Calculated properties

PBE0-D3(BJ) on r2SCAN+rVV10 geometries gives one Xe atom in amorphous SiO$_2$ (OH/Si = 1/6, modeled as Si$_{36}$O$_{75}$H$_6$) (at one cell's lowest site, centred 3.49 Å from the nearest atom of the undisturbed glass, closest contact Xe to O 3.56 Å) (remark: not checked against measurements; the glass is a bond-switching model) a solution energy (from the free gas, negative if bound) of -0.45 eV.
PBEsol on r2SCAN geometries gives nickel on the boron site in zirconium diboride (No. 191) (remark: not checked against measurements; may not be converged with the cell's size) a solution energy (against bulk Ni and bulk B) of 2.05 eV.
DFT (r2SCAN) gives interstitial Cu in TaSi2 (P6222) (remark: not checked against measurements) a solution energy (against bulk Cu) of 2.54 eV.
PBE0-D3(BJ) on r2SCAN+rVV10 geometries predicts that one Ne atom in organosilicate glass (SiCOH) with one methyl group to each Si (modelled as Si22C22O33H66) (at one cell's lowest site, centred 2.54 Å from the nearest atom of the undisturbed glass, closest contact Ne to H 2.61 Å) (remark: not checked against measurements; the glass is a bond-switching model) has a solution energy (from the free gas, negative if bound) of -0.05 eV.
RPBE on r2SCAN geometries predicts that interstitially incorporated Au in amorphous TaN (relaxed from the largest voids, mean over sites) (remark: not checked against measurements; a learned potential made the glass) has a solution energy (against bulk Au) of 0.89 eV.
r2SCAN+rVV10 on r2SCAN geometries gives an extra Cu atom in borophosphosilicate glass with three B and two P to 14 Si (charge 0, mean over cells' lowest sites) (remark: not checked against measurements; the glass is a bond-switching model) a solution energy (against bulk Cu) of 2.81 eV and a solution energy (against a free Cu atom) of -1.32 eV.
PBEsol on r2SCAN geometries predicts that an extra Cu atom in organosilicate glass (SiCOH) with one methyl group to three Si (charge -1, Fermi level at mid-gap, mean over cells' lowest sites) (remark: not checked against measurements; the glass is a bond-switching model) has a solution energy (against bulk Cu) of 4.26 eV and a solution energy (against a free Cu atom) of 0.18 eV.
DFT (r2SCAN) predicts that an isolated Zn atom dissolved in a-SiOC (9% C, no H) (charge +2, Fermi level at mid-gap, mean over cells' lowest sites) (remark: not checked against measurements; the glass is a bond-switching model) has a solution energy (against bulk Zn) of 2.95 eV and a solution energy (against a free Zn atom) of 1.48 eV.
optB86b-vdW on r2SCAN geometries predicts that copper on the niobium site in diniobium nitride (No. 162) (rich limits set by the pure elements or spontaneous vacancies, ignoring other compounds) (remark: not checked against measurements) has a solution energy (Nb-rich, Cu from bulk Cu) of 2.62 eV and a solution energy (N-rich, Cu from bulk Cu) of 1.05 eV.
r2SCAN+rVV10 gives one H2O molecule in H-free a-SiO_xC_y with 9 at.% C (cell composition Si$_{42}$C$_{10}$O$_{64}$) (at one cell's lowest site, centred 2.11 Å from the nearest atom of the undisturbed glass, closest contact O to Si 1.85 Å) (remark: not checked against measurements; the glass is a bond-switching model; for the intact gas, which may also react with the glass) a solution energy (from the free gas, negative if bound) of -0.91 eV and a zero-point correction to the solution energy of 0.14 eV.
optB86b-vdW on r2SCAN geometries predicts that tungsten on the silicon site in pentatitanium trisilicide (No. 193) (rich limits set by the pure elements or spontaneous vacancies, ignoring other compounds) (remark: not checked against measurements) has a solution energy (Ti-rich, W from bulk W) of 1.19 eV and a solution energy (Si-rich, W from bulk W) of 3.25 eV.
PBE0-D3(BJ) on r2SCAN+rVV10 geometries gives one He atom in organosilica glass (SiCOH) with Si:CH3 = 3:1 (model composition Si$_{30}$C$_{10}$O$_{55}$H$_{30}$) (at one cell's lowest site, centred 2.77 Å from the nearest atom of the undisturbed glass, closest contact He to H 2.79 Å) (remark: not checked against measurements; the glass is a bond-switching model) a solution energy (from the free gas, negative if bound) of -0.05 eV.